Calculated properties

cubic LiAl (Fd-3m), hop of a host Li atom into an adjacent Li vacancy, jump vector (-0.25, 0.25, 0.25) in fractional coordinates, jump length 2.75 Å | PBEsol + a wind-force scattering model (remark: the same calculation in r2SCAN missed its lab check; may be far off, as the crystal has few carriers; the calculated sign isn't robust) | electron-wind coefficient K = Z*_wind ρ for current along the jump (negative for a push along the electron flow) -47 uOhm cm
O⁻ + NbBr⁺ ion-pair channel of gas-phase NbOBr under electron impact | PBE0-D3(BJ)//ωB97X-D3(BJ) (remark: not checked against measurements) | 0 K thermochemical limit for the reaction 13.10 eV
orthorhombic antipolar HfO2 (space group No. 61, Pbca) containing aluminum on 6.25% of its cation sites and charge-balancing oxygen vacancies on 1.56% of its O sites, lattice-matched to the polar phase's (111) plane under 0% biaxial strain, own minimum-energy orientation, cation disorder from a single Hf30Al2O63 SQS | HSE06 on r²SCAN+rVV10 geometries (remark: not checked against measurements) | ΔE relative to the polar Pca2_1 film 6.3 meV per formula unit
gas-phase reaction Be(OEt)2 → BeH(OEt) + MeCHO | PBE0-D3(BJ) | absolute wavenumber of the transition state's imaginary normal mode 236 cm⁻¹ | length of the C-H bond being cleaved at the first-order saddle point 2.257 Å | length of the Be-O bond being cleaved at the first-order saddle point 1.704 Å | Be···H separation in the TS structure for the nascent bond 1.396 Å
orthorhombic antipolar Hf0.5Zr0.5O2 (space group No. 61, Pbca) containing yttrium on 3.12% and tantalum on 3.12% of its cation sites, stress-free, Hf15Zr15YTaO64 SQS supercell, one configuration | DFT-r2SCAN (remark: not checked against measurements) | relative energy with respect to the ferroelectric Pca2_1 phase -13.0 meV per formula unit
amorphous In-Ga-O with In:Ga = 3:1, In atom (bonded to 5 O and 1 H; to 5 O without the defect; 2.04 Å from the defect) at an O vacancy holding one H (charge +1; as H on metal; the missing O was bonded to 3 In; nearest metals In at 2.0 Å, In at 2.1 Å, In at 2.2 Å, In at 3.7 Å and In at 3.7 Å) | DFT-r2SCAN (remark: such values missed their lab check, which had only other elements; a learned potential made the glass; the sign means little, as η is near 1) | ¹¹⁵In NQCC (C_Q) -342 MHz | EFG asymmetry parameter η 0.95
h-BN, Ru_{i} center | DFT-HSE06 (remark: a lower state may be missing; less sure for a partly filled d or f shell; the host's gap may be too narrow; this method missed its lab check) | (+2/+1) defect level above the top of the valence band 1.58 eV | (+2/+1) defect level below the bottom of the conduction band 3.94 eV | (+1/0) defect level above the top of the valence band 2.80 eV | (+1/0) defect level below the bottom of the conduction band 2.72 eV | (0/−1) defect level above the top of the valence band 4.73 eV | (0/−1) defect level below the bottom of the conduction band 0.78 eV
Cu2O(100) with 5.6×10¹⁴ cm⁻² bridging OH (copper native oxide model), reaction Ru(dmpd)2 → C14H21Ru* + H* (by C-H scission; Ru(dmpd)2 = bis(2,4-dimethylpentadienyl)ruthenium), surface cell area 1.43 nm² | r²SCAN+rVV10 (remark: not checked against measurements) | final-state energy with products adsorbed, relative to reactants at infinite separation 0.25 eV
gaseous ReO2H, name: hydridodioxorhenium | ωB97M-V//ωB97X-D3(BJ) (remark: a ground state's spin is unsure) | weight of Re-centered 5d orbitals in the vertical-ionization hole orbital 57 % | weight of O-centered 2p orbitals in the vertical-ionization hole orbital 33 % | ionized-orbital character not attributable to occupied free-atom shells (vertical ionization) 5 % | root-mean-square orbital radius r_rms of the electron removed by vertical ionization 1.4 Å
H-terminated Si(001)-(2×1), band of the twist of SiH2 bonded to two Si (2 modes per cell) at the reacting site before the step H* + H* → H2(g) (with one atom from each of two neighbouring top atoms that aren't dimerised (SiH-H and SiH-H); each site atom also has an outer H), 2.4 nm² surface cell | DFT-PBEsol (remark: not checked against measurements; rough, from few k-points) | sum of the two in-plane components of the infrared intensity per cell 15 km/mol
bare Si(100), with buckled dimers (p(2×2)) versus amorphous Si2N2O with 1.7 NH2, 3.4 OH and 3.4 NH per nm², initial uptake of BCl3 with no inhibitor, 10 Pa precursor partial pressure | transition-state theory on r²SCAN+rVV10 (no better than guessing on published processes) (remark: this method missed its lab check on sticking probabilities; first steps on ideal surfaces, not a film's selectivity; one patch of a glass that a learned potential made; the limits are for a further step that takes 1 s or no time; the slab has a lower form; this approach missed its lab check on selectivity; uptake on bare Si may be too high) | lower bound on log10 of the ratio of the uptake rate on bare Si to that on Si2N2O at 500 °C -1.3 | lower bound on log10 of the ratio of the uptake rate on bare Si to that on Si2N2O at 600 °C -2.8 | upper limit on the base-10 logarithm of the ratio of precursor uptake rates on bare silicon versus Si2N2O at 500 °C 0.1 | upper limit on the base-10 logarithm of the ratio of precursor uptake rates on bare silicon versus Si2N2O at 600 °C 0.2
gaseous Co(CO)2(NO)(NH3), name: amminedicarbonyl(nitrosyl)cobalt | ωB97X-D3(BJ) | q_Hirshfeld(Co) 0.02 e | Hirshfeld partial charge on each coordinated CO -0.04 e | Hirshfeld charge on the nitrosyl ligand -0.21 e | q_Hirshfeld(NH3) 0.26 e
the aqueous cleavage of the Si-Ge bond of SiH2(OH)-Ge(GeH3)3 (a cluster model of SiGe) by HF, 3 further explicit waters, etchant at 1 mol/L, associative path | LC-ωPBE-D3(BJ)/SMD//B3LYP-D4 (remark: this method missed its lab check; the change with temperature is unreliable; ωB97M-V's barriers for Ge and SiGe are far above those from measured etch rates) | log10(k_Eyring/s⁻¹) per bond at 80 °C with 1 mol/L etchant 0.6
single W adatom on one layer of pseudomorphic Zn on Cu(111) | transition-state theory on PBEsol with r²SCAN+rVV10's prefactor (remark: not checked against measurements; the adatom is metastable, as it's lower once it enters or rearranges the surface; functionals disagree on its spin; the added element's arrangement is assumed) | surface-diffusion hop rate per path, lowest-barrier direction, 25 °C 18000 s⁻¹ | surface-diffusion hop rate per path, lowest-barrier direction, 100 °C 910000 s⁻¹ | surface-diffusion hop rate per path, lowest-barrier direction, 250 °C 7.9e+07 s⁻¹ | surface-diffusion hop rate per path, lowest-barrier direction, 400 °C 9.3e+08 s⁻¹
aqueous cleavage of the Si-O bond of Si(CH3)2(CH2OC(O)(C(CH3)(=CH2)))-OCH3 by OH⁻, plus 3 explicit H2O, etchant conc. 1 M, proceeding associatively | r²SCAN-D4/SMD//B3LYP-D4 (remark: this method missed its lab check) | Gibbs energy of activation at 25 °C taken as the largest increase from the reactants or any preceding minimum 51.5 kJ/mol | log10(k_Eyring/s⁻¹) per bond at 25 °C with 1 mol/L etchant 3.8
Cl⁻ + NbOCl⁺ ion-pair channel of gas-phase NbOCl2 under electron impact | ωB97M-V//ωB97X-D3(BJ) (remark: not checked against measurements) | 0 K thermochemical limit for the reaction 9.12 eV